First-principles data

Calculations on rhombohedral CsIO6Sr2 (R3, No. 146) with PBEsol (remark: doubtful) yield a hole mass (harmonic mean over directions) of 4.599 m_e.
Calculations on Ba2TaNO3 (Cmcm) with PBEsol (remark: doubtful) yield a hole mass (harmonic mean over directions) of 0.445 m_e.
With LDA, we obtain for OsIn3 (P42/mnm) a hole mass (harmonic mean over directions) of 0.353 m_e.
Calculations on trigonal At3KRb2 (P-3m1, No. 164) with r²SCAN+SOC yield a hole mass (harmonic mean over directions) of 0.713 m_e.
Calculations on monoclinic K2Na2O4Si (C2/m, No. 12) with LDA (remark: doubtful) yield a hole mass (harmonic mean over directions) of 0.837 m_e.
With vdW-DF-cx, we obtain for rhombohedral C2CdNiO6 (R-3, No. 148) a hole mass (harmonic mean over directions) of 2.119 m_e and a largest spin moment on one atom of 1.586 μB.
With vdW-DF-cx, we obtain for monoclinic Be2CdS4Zn (Pm, No. 6) (remark: doubtful) a hole mass (harmonic mean over directions) of 0.851 m_e.
With PBEsol, we obtain for monoclinic CdCl4K2 (C2/m, No. 12) (remark: doubtful) a hole mass (harmonic mean over directions) of 1.392 m_e.
With PBEsol, we obtain for LaSbO3 (R3m) a hole mass (harmonic mean over directions) of 1.300 m_e, a shear modulus (Hill average) of 14.03 GPa, a Young's modulus (Hill average) of 38.54 GPa, an elastic constant C11 of 120.9 GPa and an elastic constant C12 of 88.61 GPa.
With r²SCAN+D4, we obtain for Mg2ZnI6 (C2/m) (remark: doubtful) a hole mass (harmonic mean over directions) of 0.779 m_e.
With PBEsol, we obtain for rhombohedral Mg2S2Te3Zn3 (R3m, No. 160) a hole mass (harmonic mean over directions) of 0.279 m_e, a shear modulus (Hill average) of 18.84 GPa, a Young's modulus (Hill average) of 50.22 GPa, an elastic constant C11 of 81.38 GPa and an elastic constant C12 of 35.53 GPa.
Calculations on tetragonal Ca3O4Pt (I4/mmm, No. 139) with PBEsol (remark: doubtful) yield a hole mass (harmonic mean over directions) of 1.750 m_e.
With vdW-DF-cx, we obtain for cubic AlBa2O6Ta (Fm-3m, No. 225) a hole mass (harmonic mean over directions) of 1.143 m_e, a shear modulus (Hill average) of 113.3 GPa, a Young's modulus (Hill average) of 279.4 GPa, an elastic constant C11 of 287.7 GPa and an elastic constant C12 of 118.2 GPa.
With LDA, we obtain for monoclinic O8PbSn3 (Pm, No. 6) a hole mass (harmonic mean over directions) of 2.079 m_e.
With mBJ, we obtain for monoclinic Pb3Se2Sn3Te4 (C2/m, No. 12) a hole mass (harmonic mean over directions) of 0.099 m_e.
Calculations on hexagonal C2SiTi (P6_3mc, No. 186) with MS-PBEl yield a hole mass (harmonic mean over directions) of 0.667 m_e.
With PBEsol, we obtain for Y5InN6 (P2/m) a hole mass (harmonic mean over directions) of 0.395 m_e, a shear modulus (Hill average) of 110.1 GPa, a Young's modulus (Hill average) of 271.6 GPa, a highest zone-centre vibration of the computed cell of 565.3 cm⁻¹, a Poisson's ratio (Hill average) of 0.234 and a longitudinal speed of sound in a polycrystal of 7.069 km/s.
Calculations on trigonal Mg2Pb2SSe3 (P3m1, No. 156) with r2SCAN yield a hole mass (harmonic mean over directions) of 0.593 m_e.
With r²SCAN+SOC, we obtain for tetragonal Ag2Cu2S4Ti (I-42m, No. 121) a hole mass (harmonic mean over directions) of 1.062 m_e.
With mTASK, we obtain for trigonal Cd2SSe3Zn2 (P3m1, No. 156) a hole mass (harmonic mean over directions) of 0.470 m_e.
With LDA, we obtain for LiTlCl2 (Cmcm) a hole mass (harmonic mean over directions) of 1.058 m_e.
With PBEsol+D3(BJ), we obtain for monoclinic Ca2Cu4SeTe3 (Cm, No. 8) a hole mass (harmonic mean over directions) of 0.209 m_e.
With PBEsol, we obtain for rhombohedral AuIrSe2 (R-3m, No. 166) a hole mass (harmonic mean over directions) of 0.660 m_e.
Calculations on ZnAl2SnO6 (R3) with HLE17 (remark: doubtful) yield a hole mass (harmonic mean over directions) of 3.033 m_e.
With WC, we obtain for TiAuIn (F-43m) a hole mass (harmonic mean over directions) of 0.978 m_e, a shear modulus (Hill average) of 45.65 GPa, a Young's modulus (Hill average) of 121.6 GPa, an elastic constant C11 of 164.9 GPa and an elastic constant C12 of 98.00 GPa.
With vdW-DF, we obtain for tetragonal AsCa4OSb (I4mm, No. 107) a hole mass (harmonic mean over directions) of 0.317 m_e.
Calculations on rhombohedral BiI6InRb2 (R-3, No. 148) with PBEsol yield a hole mass (harmonic mean over directions) of 0.107 m_e.
With rVV10, we obtain for ZnAu2F8 (C2/m) (remark: doubtful) a hole mass (harmonic mean over directions) of 3.393 m_e.
With r²SCAN-L, we obtain for monoclinic CaCu2SSe (C2/m, No. 12) a hole mass (harmonic mean over directions) of 0.406 m_e.
With HISS, we obtain for orthorhombic AlIn2N4Y (Pmm2, No. 25) a hole mass (harmonic mean over directions) of 1.704 m_e, a shear modulus (Hill average) of 59.05 GPa, a Young's modulus (Hill average) of 156.9 GPa, a highest zone-centre vibration of the computed cell of 721.1 cm⁻¹, a Poisson's ratio (Hill average) of 0.329 and a longitudinal speed of sound in a polycrystal of 6.306 km/s.
Calculations on rhombohedral BaO9Sr2Tl4 (R32, No. 155) with PBEsol (remark: doubtful: the gap is so narrow that the bands may be inverted) yield a hole mass (harmonic mean over directions) of 1.460 m_e.
With r2SCAN, we obtain for monoclinic Cs3Pd2RbSe4 (C2, No. 5) a hole mass (harmonic mean over directions) of 1.306 m_e and a highest zone-centre vibration of the computed cell of 227.1 cm⁻¹.